CuGaSeS (space group Cc, monoclinic)
functional: DFT-r2SCAN
average atomic basin volume of copper from Bader analysis: 14.5 Å^3
average atomic basin volume of gallium from Bader analysis: 13.6 Å^3
average atomic basin volume of selenium from Bader analysis: 28.0 Å^3
average atomic basin volume of sulfur from Bader analysis: 24.4 Å^3

Mg-Hf-Rh-Sn compound Mg2HfRh4Sn (space group P4/mmm, tetragonal)
functional: DFT-r2SCAN
volume-normalised absorption cross-section of a small spherical particle in water over 400–700 nm: 15 μm²/μm³
volume-normalised absorption cross-section of a small spherical particle in water over 700–1350 nm: 5.4 μm²/μm³